Q: What does HSE06 (relaxed in HSE06) give for self-trapped holes (a peroxide at charge +2) in amorphous In-Ga oxide (In:Ga = 1:5) (n-type limit (EF at the CBM), versus the ideal film) (remark: a learned potential made the glass; not checked against measurements, and a related check on crystals missed)?
A: The std. dev. across sites of the q = +2 formation energy at the top of the valence band is 0.32 eV and the std. dev. across sites of the q = +1 formation energy at the top of the valence band is 0.12 eV.